orthorhombic CoPtSi₂ (Pmc2₁), +0.75% biaxial strain in the (001) plane | PBEsol | a-axis length: 3.398 Å | lattice constant b: 5.951 Å | length of lattice vector c: 5.243 Å | density: 9.715 g/cm3 | average nearest-neighbor distance ⟨dNN⟩: 2.302 Å | minimum first-shell distance around Si: 2.271 Å
orthorhombic MnIr₆Zn₅C₃ (Pmma) | PBE | a-axis length: 11.31 Å | lattice constant b: 2.795 Å | length of lattice vector c: 11.96 Å
MgZnO2 (Cm) | PBEsol | a-axis length: 11.70 Å | lattice constant b: 3.268 Å | length of lattice vector c: 5.609 Å | density: 4.272 g/cm3 | average nearest-neighbor distance ⟨dNN⟩: 1.967 Å | interaxial angle β in the conventional cell: 118.1 deg
trigonal CoZnO₂ (P3m1), +0.75% biaxial strain in the (0001) plane | PBE (remark: not the ground state) | a-axis length: 3.265 Å | length of lattice vector c: 5.274 Å | density: 5.331 g/cm3 | average nearest-neighbor distance ⟨dNN⟩: 1.988 Å | minimum first-shell distance around O: 1.986 Å | maximum distance from O to its first-shell neighbors: 2.009 Å
monoclinic AuAlCl₄ (C2/m), at 4 GPa | PBE+D3(BJ) | a-axis length: 10.91 Å | lattice constant b: 3.360 Å | length of lattice vector c: 6.746 Å | density: 5.088 g/cm3 | average nearest-neighbor distance ⟨dNN⟩: 2.366 Å | minimum first-shell distance around Al: 2.268 Å
rhombohedral ordered In₀.₄Ga₀.₆P (R3m) | PBEsol | a-axis length: 3.966 Å | length of lattice vector c: 48.83 Å | density: 4.446 g/cm3 | average nearest-neighbor distance ⟨dNN⟩: 2.399 Å
cubic sodium aluminum hexafluoride (Fm3̄m) | r2SCAN | a-axis length: 7.846 Å | density: 2.887 g/cm3 | average nearest-neighbor distance ⟨dNN⟩: 2.024 Å [lab value: density = 2.77 g/cm³ (cubic, high-temperature cubic form, X-ray)]
tetragonal Sr₆CN₂Te (P4/mmm), at 1.5 GPa | PBEsol | a-axis length: 4.959 Å | length of lattice vector c: 9.997 Å | density: 4.683 g/cm3 | average nearest-neighbor distance ⟨dNN⟩: 2.678 Å | minimum first-shell distance around Sr: 2.480 Å | maximum distance from Sr to its first-shell neighbors: 2.519 Å
HfZrC2 (P4/mmm) | PBE | a-axis length: 3.310 Å | length of lattice vector c: 4.680 Å | density: 9.513 g/cm3 | average nearest-neighbor distance ⟨dNN⟩: 2.340 Å | minimum first-shell distance around Hf: 2.340 Å | maximum distance from Hf to its first-shell neighbors: 2.341 Å
Sc5InN6 (C2/m) | PBEsol | a-axis length: 5.519 Å | lattice constant b: 9.554 Å | length of lattice vector c: 5.517 Å | density: 5.132 g/cm3 | average nearest-neighbor distance ⟨dNN⟩: 2.202 Å | interaxial angle β in the conventional cell: 109.5 deg
zinc-blende ZnO | PBEsol | a-axis length: 4.559 Å | density: 5.706 g/cm3 | average nearest-neighbor distance ⟨dNN⟩: 1.974 Å [lab value: a = 4.47 Å (zinc-blende); ZnO (zincite, P63mc): density = 5.6 g/cm³ (synthetic)]
trigonal ordered Ga₀.₅Al₀.₅P (P3m1), at 5 GPa | LDA | a-axis length: 3.748 Å | length of lattice vector c: 6.183 Å | density: 3.503 g/cm3 | average nearest-neighbor distance ⟨dNN⟩: 2.300 Å | minimum first-shell distance around Al: 2.300 Å | maximum distance from Al to its first-shell neighbors: 2.318 Å
tetragonal Fe₃Co (P4/mmm) | PBE | a-axis length: 4.033 Å | length of lattice vector c: 2.838 Å | density: 8.149 g/cm3 | average nearest-neighbor distance ⟨dNN⟩: 2.465 Å
Ag4CuAl5 (P-6m2), at 1.5 GPa | PBEsol | a-axis length: 2.888 Å | length of lattice vector c: 21.44 Å | density: 6.755 g/cm3 | average nearest-neighbor distance ⟨dNN⟩: 2.695 Å | minimum first-shell distance around Cu: 2.545 Å | maximum distance from Cu to its first-shell neighbors: 2.545 Å
orthorhombic MnFeCo₂Ni₄ (Pmm2), +2% uniaxial strain along [100] | PBE | a-axis length: 3.646 Å | lattice constant b: 4.964 Å | length of lattice vector c: 4.993 Å | density: 8.515 g/cm3 | average nearest-neighbor distance ⟨dNN⟩: 2.471 Å | minimum first-shell distance around Co: 2.453 Å
cubic Mn₂Pt₃C (P4₃32) | PBE | a-axis length: 6.844 Å
orthorhombic ditantalum pentoxide (Pmmn), +0.75% biaxial strain in the (001) plane | PBEsol | a-axis length: 3.874 Å | lattice constant b: 13.11 Å | length of lattice vector c: 3.862 Å | density: 7.480 g/cm3 | average nearest-neighbor distance ⟨dNN⟩: 1.945 Å | minimum first-shell distance around Ta: 1.916 Å [lab value: unstrained Ta2O5 (orthorhombic): density = 8.02 g/cm³ (theoretical density)]
monoclinic Ti₂SiO₆ (C2), -1% uniaxial strain along [001] | PBEsol | a-axis length: 9.142 Å | lattice constant b: 5.582 Å | length of lattice vector c: 5.877 Å | density: 2.435 g/cm3 | average nearest-neighbor distance ⟨dNN⟩: 1.712 Å | minimum first-shell distance around Ti: 1.802 Å
Mo2SSe2Te (P3m1), +0.5% biaxial strain in the (0001) plane | rev-vdW-DF2 | a-axis length: 3.340 Å | length of lattice vector c: 13.04 Å | density: 6.714 g/cm3 | average nearest-neighbor distance ⟨dNN⟩: 2.538 Å | minimum first-shell distance around S: 2.443 Å | maximum distance from S to its first-shell neighbors: 2.443 Å
orthorhombic ZrMoP₂ (Imm2), +0.5% uniaxial strain along [001] | PBEsol | a-axis length: 3.243 Å | lattice constant b: 3.399 Å | length of lattice vector c: 11.60 Å | density: 6.468 g/cm3 | average nearest-neighbor distance ⟨dNN⟩: 2.493 Å | minimum first-shell distance around P: 2.433 Å
hexagonal Zn₂Sc₂O₅ (P6₃/mmc) | PBE | a-axis length: 3.370 Å | length of lattice vector c: 23.13 Å | density: 4.391 g/cm3 | average nearest-neighbor distance ⟨dNN⟩: 2.014 Å | minimum first-shell distance around Zn: 1.989 Å | maximum distance from Zn to its first-shell neighbors: 2.049 Å
tetragonal Zr₂NS (P4/mmm) | PBE | a-axis length: 3.489 Å | length of lattice vector c: 4.942 Å | density: 6.308 g/cm3 | average nearest-neighbor distance ⟨dNN⟩: 2.467 Å
tetragonal Co₂NiCu₂Al₅ (P4mm), +0.75% biaxial strain in the (001) plane | PBEsol | a-axis length: 2.876 Å | length of lattice vector c: 14.60 Å | density: 6.029 g/cm3 | average nearest-neighbor distance ⟨dNN⟩: 2.480 Å | minimum first-shell distance around Cu: 2.556 Å | maximum distance from Cu to its first-shell neighbors: 2.979 Å
SnGeBi4Te8, sheet | r2SCAN | a-axis length: 4.363 Å | lattice constant b: 7.561 Å | average nearest-neighbor distance ⟨dNN⟩: 3.029 Å | separation of the outermost nuclei along the surface normal: 11.49 Å